Simulation summary

Crystal & Case & Method & Shortest bond from adsorbate Hf to surface Ni [Å] \\
\hline
HfCl₄/Ni(100), clean surface & coverage 1.04 × 10¹⁴ cm⁻², molecular state & vdW-DF2 & 2.38 \\